Simulation summary

Within r2SCAN meta-GGA, Br2 Cl4 K2 Mn1 (I4/mmm) is found to have a volume per atom of 27.1 Å3/atom. Within r2SCAN-L, Ag1 Co2 Sn4 (R-3m) is found to have a volume per atom of 19.9 Å3/atom.